Calculated properties

## vapor-phase elimination of atomic H from CH2NH2 to give NH2CH, parent molecule: aminomethyl radical
CCSD(T)//ωB97X-D3(BJ) results
remark: not checked against measurements
dissociation energy at 0 K: 3.09 eV

## clean tungsten (110) surface, reaction HfCpCl3 → Hf(C5H5)Cl2* + Cl* (HfCpCl3 = trichloro(cyclopentadienyl)hafnium) at a full inhibitor layer of acetic acid (bound by AcOH → C2H3O2* + ½ H2; 7.4 per nm²), less one molecule per cell,, surface cell area 1.48 nm²
optB88-vdW//r²SCAN+rVV10 results
remark: not checked against measurements; a product has no bond to the surface, and might desorb; the inhibitors move aside, over an unknown barrier
E(adsorbed products) − E(separated reactants): 1.26 eV